First-principles data

Task: estimate the SevenNet-0 (machine-learned potential) result for RbAcTe2 in P63/mmc, no. 194 (remark: without LO-TO splitting).
Answer: top optical phonon 105 cm-1